Simulation summary

| Compound | Space group | Theory | Result |
|---|---|---|---|
| CaGa₂Al₄ | #65 | r2SCAN meta-GGA | resistivity times mean free path along worst axis 14.9 ×10⁻¹⁶ Ω m² |
| Li6ReO6 | P-1 | r²SCAN shifted to the HSE06 gap | refractive index at 589 nm (at 38° from b) 1.17; refractive index at 589 nm (at 47° from c) 1.18; refractive index at 589 nm (at 23° from a) 1.67 |
| CsCeReN₄ | #11 | r2SCAN meta-GGA | electron effective mass 26.00 electron masses |
| Cr2CoP3 | Pm | r2SCAN meta-GGA | formation energy -0.51 eV per atom |
| CsLiSiP₂ | #12 | r²SCAN+rVV10 | distance to the next valence band 0.46 eV |
| krauskopfite (BaSi₂O₄(OH)₂·2H₂O) | - | r2SCAN meta-GGA | bulk over shear modulus 1.86; longitudinal sound speed 5.05 km/s; transverse sound speed 2.82 km/s; mean sound speed 3.14 km/s; Debye temperature 430 K; minimum lattice thermal conductivity 1.3 W/(m K) |
| Y8AuSe4S3 | R-3m | r2SCAN meta-GGA | electrons per atom (filled shells, Y 4d) 2.2; electrons per atom (filled shells, Au 5d) 9.4; band centre from the Fermi level (filled shells, Au 5d) -5.55 eV; electrons per atom (filled shells, Se 4p) 4.6; band centre from the Fermi level (filled shells, Se 4p) -4.92 eV; electrons per atom (filled shells, S 3p) 4.6 |
| RbMgPuBr₆ | #163 | HSE06 hybrid DFT | computed least direct gap 3.45 eV |
| K₃Ca₂WO₆ | #12 | r²SCAN+U | formation energy -2.44 eV per atom |
| rubidium cyanate (RbOCN) | #46 | r2SCAN meta-GGA | field gradient Vzz (Rb) 2.58 ×10²¹ V/m²; field gradient's asymmetry (Rb) 0.70; quadrupole coupling size (Rb) 8.34 MHz; highest NQR line (Rb) 4.50 MHz; field gradient Vzz (C) -3.00 ×10²¹ V/m²; field gradient's asymmetry (C) 0.03 |
| La₆MgTe₈ | #225 | r²SCAN+rVV10 | states at Fermi level with spin-orbit coupling 0.34 per eV per atom |
| LiH₃F₄ | #167 | HSE06 hybrid DFT | computed least direct gap 10.34 eV; computed band gap with spin-orbit coupling 10.34 eV |
| Tb₆IrI₁₀ | #2 | r²SCAN+rVV10 | mean Bader charge (Tb) 1.66 e; mean Bader charge (Ir) -2.99 e; mean Bader charge (I) -0.69 e |
| Mg₄PtCu | #97 | r2SCAN meta-GGA | mean Bader basin volume (Mg) 8.9 Å³; mean Bader basin volume (Pt) 43.9 Å³; mean Bader basin volume (Cu) 29.5 Å³ |
| CaY2Zn9 | R-3m | r2SCAN meta-GGA | mean Bader charge (Ca) 1.36 e; mean Bader charge (Y) 1.51 e; mean Bader charge (Zn) -0.49 e |
| C16H12N4O4Zn | C2/c | r²SCAN+rVV10 shifted to the HSE06 gap | refractive index at long wavelengths 1.77; electronic permittivity 3.13; refractive index at 589 nm 1.81; birefringence at long wavelengths 0.285; birefringence at 589 nm 0.320; Abbe number 23 |
| HfZrMnRh | #99 | r2SCAN meta-GGA | resistivity times mean free path along worst axis 48.9 ×10⁻¹⁶ Ω m² |
| AgAs2O6 | C2/c | r2SCAN meta-GGA | nearest neighbours (As–O) 1.64 Å; nearest neighbours (Ag–O) 2.12 Å |
| La₂MgPd₃Al₄ | #115 | r2SCAN meta-GGA | mean Bader basin volume (La) 22.9 Å³; mean Bader basin volume (Mg) 7.1 Å³; mean Bader basin volume (Pd) 31.0 Å³; mean Bader basin volume (Al) 15.1 Å³ |
| TlBaSrYCu₂O₇ | #6 | r²SCAN+U | magnetic moment 0.00 μB per atom |
| PtAu2Zn8 | C2/m | r2SCAN meta-GGA | nearest neighbours (Zn–Zn) 2.50 Å; nearest neighbours (Pt–Zn) 2.52 Å; nearest neighbours (Au–Zn) 2.53 Å |
| MgFeVO4 | P41 | r²SCAN+U | electron mass (in the ab plane) 3.8 m_e; electron mass (along c) 2.9 m_e |
| CuNb₄S₈ | #194 | r2SCAN meta-GGA | mean interband ε2 from 800 to 2500 nm 8.5 |
| ScCrIr₄Ga₂ | #123 | r2SCAN meta-GGA | sizes of spin moments (with spin-orbit coupling, Cr) 2.45 μB |